DFT results

Formula  Space group  System  Theory  Surface energy averaged over both terminations [J/m²]  Mean tensile surface stress averaged over in-plane directions [N/m]
Magnéli phase V5O9  P-1, no. 2  (10-2)-oriented surface, terminated by 2 O, with 2 O and O beneath and, on the other side, terminated by 2 O, with O, 2 O and O beneath  r²SCAN  1.02  1.5
inverse perovskite Dy3InN  -  (111)-oriented surface, Dy3In-terminated, with N beneath and, on the other side, N-terminated, with Dy3In beneath  r²SCAN  1.55  0.3
Ga3 Nb1 Zr4  I4/mcm, no. 140  (110)-oriented surface, Nb2Ga2-terminated, with 2 Zr beneath and, on the other side, terminated by 2 Zr, with Ga beneath  r²SCAN  1.89  1.8
Ni1 Ti2  Fd-3m, no. 227  (110)-oriented surface, terminated by Ti2Ni0.5 (out of Ni1 Ti2), with Ti beneath and, on the other side, terminated by 0.5 Ni (out of Ni1 Ti2), with Ti3Ni2 beneath  r²SCAN  2.26  2.0